Calculated properties

Al3Cu6Sr2Ba [C2/m] / r2SCAN+D3(BJ)-ATM / mixing enthalpy with respect to R-3m BaCu2Al and R-3m SrCu2Al 3.854 meV per atom
Ba2SrCu6Al3 [C2/m] / HISS+SOC / mixing enthalpy with respect to R-3m BaCu2Al and R-3m SrCu2Al 2.619 meV per atom